First-principles data

* HfZr2Ga9 (space group P4/mmm, No. 123): r2SCAN mean Bader basin volume (Hf) 14.9 Å³, mean Bader basin volume (Zr) 14.8 Å³, mean Bader basin volume (Ga) 17.7 Å³
* Eu2Re6S11 (space group R-3c, No. 167): r2SCAN mean Bader basin volume (Eu) 20.8 Å³, mean Bader basin volume (Re) 13.3 Å³, mean Bader basin volume (S) 23.0 Å³
* La2Au3Ga4Al (space group P-4m2, No. 115): r2SCAN mean Bader basin volume (La) 22.4 Å³, mean Bader basin volume (Au) 25.8 Å³, mean Bader basin volume (Ga) 17.6 Å³, mean Bader basin volume (Al) 13.3 Å³
* BaPtBi (space group Imma, No. 74): r2SCAN+rVV10 mean Bader basin volume (Ba) 27.8 Å³, mean Bader basin volume (Pt) 27.3 Å³, mean Bader basin volume (Bi) 38.4 Å³